First-principles data

Formula  Symmetry  Case  Method  Result
AlB2N3  P-4m2  under biaxial strain of +1% in the (001) plane  PET-OMAD-S (machine-learned potential)  volume 7.4 Å³ per atom
LaZrCo2Si2  P-3m1  -  HSE06  density of states within about 0.2 eV of the Fermi level 0.573 states/eV per atom
CdGa2HfO6  P-3m1  -  SevenNet-l3i5+D3(BJ) (machine-learned potential)  energy of formation -2.15 eV per atom
BeGa2SiN4  I-42m  -  sX-LDA  calculated smallest direct gap 4.480 eV